DFT results

Compound & Space group & Case & Functional & E_vac − E_CBM [eV] & observed \\
\hline
Li2NbBiO6 & R-3 & (11-20) surface plane, thickness t = 7.9 Å & PBE & 6.09 & - \\
GeO2 & - & (001)-cut slab, about 11 Å thick, with sulfur in place of the outermost oxygen & PBEsol & 5.06 & - \\
Si3GeSn2 & I-4m2 & (100) surface plane, H-passivated thin film, t = 6.2 Å & PBE0@PBE & 2.96 & - \\
HgTe & F-43m & (110) surface plane, thickness t = 13.8 Å & PBEsol & 4.52 & HgTe (F-43m): electron affinity 5.5 eV \\